DFT results

With DFT-r2SCAN, we obtain for Zr₈Bi₂S [C2/m, No. 12] a C46 of 3.1 GPa.
With DFT-r2SCAN, we obtain for MgPd₄Ag₃ [I4/mmm, No. 139] an intensity reflection coefficient at 450 nm of 53 %, an intensity reflection coefficient at 550 nm of 56 %, an intensity reflection coefficient at 633 nm of 59 % and an intensity reflection coefficient at 650 nm of 59 %.
With DFT-r2SCAN, we obtain for TaW₄Ir₅ [P4/mmm, No. 123] a density of states at the Fermi energy of 0.46 per eV per atom.
Calculations on KAuO₂ (potassium aurate(III)) [Cmcm, No. 63] with r2SCAN with spin–orbit coupling yield a hole-band spin splitting of 0.00 meV, a coefficient α of the SOC-induced valence-band spin splitting of 0.00 eV Å, an energy separation of the spin-split conduction bands of 0.00 meV and a coefficient α of the linear-in-k spin splitting in the conduction band of 0.00 eV Å.